amorphous InGaZnO4 cooled from the melt at 3 K/ps, Ga atom (bonded to 4 O; 3.78 Å from the defect) at interstitial H (charge -1; as H on metal; nearest metals In at 1.8 Å, Ga at 2.1 Å, Ga at 2.6 Å, Ga at 2.8 Å and Ga at 2.8 Å); r2SCAN (remark: such values missed their lab check; a learned potential made the glass; usually not the lowest form at this charge; includes a lasting rearrangement of the glass); quadrupole coupling C_Q of ⁷¹Ga: 16.3 MHz; field-gradient asymmetry η: 0.42
a-SiO2 with an OH site density of 4.1 sites/nm², reaction O-H* + WF6 → O-WF5* + HF at a full inhibitor layer of (dimethylamino)trimethylsilane (bound by SiMe3(NMe2) + H* → SiC3H9* + C2H7N; 2.8 per nm²), 1.45 nm² slab cell, gas phase at 10 Pa; transition-state theory on optB88-vdW//r²SCAN+rVV10 (remark: not checked against measurements; one patch of a glass that a learned potential made; the slab has a lower form; with estimated vibrations); log10 of the rate constant of the reaction from the adsorbed state in s⁻¹ (400 °C): -3.0
gaseous NiH(dmap), name: (1-dimethylamino-2-propoxo)hydridonickel; B2GP-PLYP-D3(BJ)//ωB97X-D3(BJ) (remark: the singlet is spin-contaminated, so the true gap may differ much); electronic energy of the singlet relative to the triplet: 0.47 eV
aqueous cleavage of the Si-Si bond of SiF-Si under the dimer of a nine-atom cage cut from Si(100) and capped with H (a cluster model of silicon) by F⁻, associative pathway, 3 additional explicit waters, etchant concentration 1 mol/L; ωB97M-V/C-PCM//B3LYP-D4 (remark: this method missed its lab check; no saddle was found, so a constrained structure stands in for it); Gibbs energy of the second transition state relative to the separated reactants (Si-Si breaks, 25 °C): 46.2 kJ/mol; Gibbs energy of the third transition state relative to the separated reactants (Si-O forms, 25 °C): 57.8 kJ/mol
a 6-atom Mo cluster on hydroxylated monoclinic HfO2(-111), with 2.3 terminal OH and 2.3 bridging OH per nm², lowest heaped or upright form; r²SCAN+rVV10; shortest Mo-Mo distance within the cluster: 2.24 Å; shortest distance to a surface O atom: 2.07 Å; net Bader charge on the cluster: 0.56 e; net Hirshfeld spin moment on the cluster: 0.0 μB; adhesion energy against the free cluster frozen in this shape (positive if bound): 6.32 eV
Ti vacancy at the C54-TiSi2(111) surface with Si termination, ideal cut, with a the shortest axis and c the longest; PBEsol + transition-state theory with r²SCAN vibrations (remark: the same calculation in r2SCAN missed its lab check on pure metals' adatoms; a lower path may exist; another, rearranged cut of this plane is lower); log10 of the defect's own diffusion coefficient in cm²/s at 300 °C (across [-110]): -27.6; log10 of the surface mass-transport diffusivity δD in cm³/s at 100 °C (across [-110], stoichiometric crystal): -63.5; log10 of the surface mass-transport diffusivity δD in cm³/s at 300 °C (across [-110], stoichiometric crystal): -44.3; log10 of the surface mass-transport diffusivity δD in cm³/s at 400 °C (across [-110], stoichiometric crystal): -39.0
outward diffusion of N at the Ru(0001) surface, 1.7 N atoms/nm², from its most stable site 2.15 to 4.3 Å deep to that up to 2.15 Å deep; r²SCAN+rVV10 on rescaled rev-vdW-DF2 geometries; overall barrier (without zero-point energy): 1.71 eV
Ca2Pd2Ge (Fdd2), r2SCAN structure, axes c < a < b; r²SCAN + Boltzmann transport with a constant relaxation time (remark: this method missed its lab check on Hall coefficients for a constant mean free path; the mean Hall coefficient's sign depends on the scattering that is assumed; so anisotropic that a polycrystal's value can lie far from the mean); ordinary weak-field Hall coefficient at 295 K (negative if electron-like) (field along a): -5.52 ×10⁻¹⁰ m³/C; ordinary weak-field Hall coefficient at 295 K (negative if electron-like) (field along b): 3.24 ×10⁻¹⁰ m³/C; ordinary weak-field Hall coefficient at 295 K (negative if electron-like) (field along c): 24.1 ×10⁻¹⁰ m³/C; ordinary weak-field Hall coefficient at 295 K (negative if electron-like) (averaged over directions): 7.27 ×10⁻¹⁰ m³/C
fragmentation of adsorbed W(CO)3 into W(CO)2 and CO adspecies on Si-terminated t-WSi2(112); rev-vdW-DF2 (remark: this method missed its lab check); activation barrier from the adsorbed reactant: 0.75 eV
bare cubic TaN(100), distorted, surface Ta atom (bonded to H and 5 N; 0.6 Å below the adsorbate-free surface's top heavy atom; one of 2 alike) beside intact adsorbed SiH4, coverage 0.65 per nm²; r²SCAN+rVV10 (remark: the thin slab distorts; the surface is metastable, as it has a lower form; at best metastable, as a reacted form is lower); bond length Ta-H: 1.99 Å; shortest bond length Ta-N: 2.15 Å; longest bond length Ta-N: 2.37 Å
w-GaN:La with La at 16.7% of cation sites, Ga40La8N48 SQS (one configuration), (0001) film strained biaxially by +2%, homogeneous +P to -P or reverse switching through the layered hexagonal structure; HSE06 on r²SCAN+rVV10 geometries; calculated band gap (at the transition state): 2.28 eV
the gas-phase reaction Si(NCO)4 + HF → SiF(NCO)3 + HNCO; PBE0-D3(BJ); magnitude of the transition state's imaginary frequency: 842 cm-1; F-H distance in the transition state (breaking bond): 1.279 Å; Si-N distance in the transition state (breaking bond): 1.853 Å; N-H distance in the transition state (forming bond): 1.156 Å; Si-F distance in the transition state (forming bond): 1.925 Å
diamond cubic Si (Fd-3m), Au on Si's site next to interstitial O, charge 0, spin 1/2, about Cs symmetry, nucleus: Si with 4 Si at 2.35 to 2.36 Å, 2.36 Å from the atom with the most spin, mean of 2 alike; HSE06 (remark: the isotropic part lacks core polarization); isotropic ²⁹Si hyperfine coupling a: -16.2 MHz; axial ²⁹Si hyperfine coupling b (A∥ = a + 2b): -4.24 MHz
freestanding (010)-oriented ZrO2 thin film 2 cation layers thick, cut from the ferroelectric orthorhombic Pca2_1 phase, polarization along c, fluorine substituted for oxygen 2:1 on both surfaces, 2 O replaced per surface per 27 Å² cell; one-shot HSE06 on r²SCAN+rVV10 orbitals and geometries (remark: not checked against measurements; the film left that phase as it relaxed, and what it became depends on the search); excess energy per surface area (mean of both faces, relative to the crystal and free HF and H2O at 0 K): -1.452 J/m²; energy relative to the bulk monoclinic (P21/c) phase and free HF and H2O at 0 K: -1152.9 meV per cation
H at the Σ3 symmetric tilt boundary with (111) boundary plane and [1-10] tilt axis in fcc Cu, area per solute atom of 0.66 nm²; r2SCAN (remark: only its sign was checked against measurements); Rice-Wang change in the work of separation per solute atom (negative if embrittling) (solute at its most stable site on either fracture surface): -0.76 eV; change in the work of separation per area (solute at its most stable site on either fracture surface): -0.18 J/m²
crystalline MgF2 (P42/mnm), etch reaction MgF2(s) + 2 CH4(g) → Mg(CH3)2(g) + 2 HF(g); rev-vdW-DF2//r²SCAN+rVV10 (remark: only r2SCAN+rVV10 has a lab check's verdict); overall reaction energy per atom removed: 7.94 eV